With r2SCAN+rVV10 with HSE06 band edges, we obtain for Fm-3m SrTe(100) on Fm-3m RbBr(100), fit 2 a valence band lineup (SrTe measured from RbBr) of 2.15 eV and a conduction band lineup (SrTe measured from RbBr) of -1.01 eV.
Calculations on LaGaO3(110) on ZnSiO3(100) with r2SCAN+rVV10 yield a minimum interfacial distance of 1.93 Å.
Calculations on PbSe(100) on KMgH3(110) with r2SCAN+rVV10 yield a work of separation per unit area of 0.578 J m⁻², a minimum interfacial distance of 2.06 Å and an interface dipole potential step ΔV of -0.00375 eV.
With r2SCAN+rVV10, we obtain for K2S3(100) on Na3P(10-11) a work of separation per unit area of 0.556 J m⁻², a minimum interfacial distance of 2.24 Å and an interface dipole potential step ΔV of 1.39 eV.
Calculations on PdSb2(100) on NaInSe2(10-14) with r2SCAN+rVV10 yield a minimum interfacial distance of 2.70 Å and an interface dipole potential step ΔV of 0.446 eV.
With r2SCAN+rVV10 with HSE06 band edges, we obtain for cubic CdSe(110) deposited on Ta3N5(001) a valence band lineup (CdSe measured from Ta3N5) of -0.0553 eV and a conduction band lineup (CdSe measured from Ta3N5) of -0.900 eV.
Calculations on CuAl2(101) on BeSe(110) with r2SCAN+rVV10 yield a minimum interfacial distance of 2.28 Å and an interface dipole potential step ΔV of 0.168 eV.
Calculations on LaCd(110)/ScAlN2(110) [wurtzite (10-10)] with r2SCAN+rVV10 with HSE06 band edges (remark: this method failed a lab check: a barrier's change between two metals on one substrate) yield an n-SBH of 1.42 eV and a p-SBH of 2.79 eV.
With r2SCAN+rVV10 with HSE06 band edges, we obtain for LaNbO4(010) deposited on AlP(110) a valence band lineup (LaNbO4 measured from AlP) of -3.17 eV and a conduction band lineup (LaNbO4 measured from AlP) of -0.176 eV.
Calculations on Nb5Se4(100) on ZnSe(110) with r2SCAN+rVV10 yield a minimum interfacial distance of 2.61 Å and an interface dipole potential step ΔV of -0.203 eV.
With r2SCAN+rVV10 with HSE06 band edges, we obtain for MgB2(0001)/Na2O(111), lattice match 2 (remark: this method failed a lab check: a barrier's change between two metals on one substrate) an n-SBH of 2.76 eV and a p-SBH of 0.830 eV.
Calculations on trigonal La2O3(0001) on RbTbS2(0001) with r2SCAN+rVV10 yield a work of separation per unit area of 0.271 J m⁻², a minimum interfacial distance of 3.17 Å and an interface dipole potential step ΔV of 0.696 eV.
Calculations on Hf3AlN(001) on rhombohedral BaTiO3(11-20) with r2SCAN+rVV10 (remark: this method failed a lab check: work of separation) yield a work of separation per unit area of 2.66 J m⁻².
Calculations on YPt2(110) on monoclinic Al2O3(100) with r2SCAN+rVV10 yield a minimum interfacial distance of 2.28 Å and an interface dipole potential step ΔV of 1.29 eV.
With r2SCAN+rVV10, we obtain for Fm-3m Pt(100) on Pmc21 AlGaN2(010) [wurtzite (10-10)] a minimum interfacial distance of 2.06 Å and an interface dipole potential step ΔV of 0.753 eV.
Calculations on LaCuO2(01-12) deposited on TlI(111) with r2SCAN+rVV10 with HSE06 band edges yield a valence band lineup (LaCuO2 measured from TlI) of -0.514 eV and a conduction band lineup (LaCuO2 measured from TlI) of 1.05 eV.
With r2SCAN+rVV10, we obtain for Au(100) on AuSn4(010) a work of separation per unit area of 1.62 J m⁻², a minimum interfacial distance of 2.88 Å and a work function of Au minus that of AuSn4 of 0.825 eV.
Calculations on ML WSSe (Se side down) in contact with RuAl(110) with r2SCAN+rVV10 with HSE06 band edges (remark: this method failed a lab check: a barrier's change between two contacts, against spectra) yield an n-SBH of 0.982 eV and a p-SBH of 0.948 eV.
With r2SCAN+rVV10 with HSE06 band edges, we obtain for R-3m RbHoSe2(10-11) on Fd-3m Si(100), fit 2 (remark: 4f levels left out) a valence band lineup (RbHoSe2 measured from Si) of -1.10 eV and a conduction band lineup (RbHoSe2 measured from Si) of 0.345 eV.
With r2SCAN, we obtain for the P impurity in Pt at T = 650 K an E_seg,min of -2.20 eV and a volume misfit of the solute atom of 1.05 Å^3.
Calculations on Pbcn CaB2O4(001) on F-43m BAs(110) with r2SCAN+rVV10 yield a work of separation per unit area of 0.428 J m⁻², a minimum interfacial distance of 1.50 Å and an interface dipole potential step ΔV of -1.74 eV.
Calculations on Co2FeSi(100)/tetragonal BaTiO3(100), lattice match 2 with r2SCAN+rVV10 with HSE06 band edges (remark: this method failed a lab check: a barrier's change between two metals on one substrate) yield an n-SBH of 0.846 eV and a p-SBH of 2.44 eV.
With r2SCAN+rVV10, we obtain for RbLuS2(0001) on ε-GaSe(0001) a work of separation per unit area of 0.298 J m⁻², a minimum interfacial distance of 3.71 Å and an interface dipole potential step ΔV of -2.87 eV.
Calculations on AlB2-type YSi2(10-11) on Au(111) with r2SCAN+rVV10 yield a work of separation per unit area of 2.12 J m⁻², a minimum interfacial distance of 2.39 Å and a work function of YSi2 minus that of Au of -1.18 eV.